First-principles data

The band of the bend of SiH bonded to three Si (2 modes per cell) at the reacting site after the step SiH3CH3(g) → SiH2CH3* + H* (at neighbouring atoms of two dimers in one row (bare Si and bare Ge)) on bare Si(001) slab with the (2×1) reconstruction (in-plane cell area of 2.4 nm²) was studied in r²SCAN+rVV10 (remark: the product may have lower forms), where its harmonic band position averaged over modes with intensities as weights equals 625 cm^-1 and its harmonic frequency with H replaced by D equals 459 cm^-1.